Mg₂CdSc₆In₃ (No. 12) by r2SCAN+D3(BJ)-ATM (remark: doubtful: the cell and its end members may not have kept one structure) → energy relative to the composition-weighted average of MgSc₂In and CdSc₂In in their P4/mmm forms 5.509 meV/atom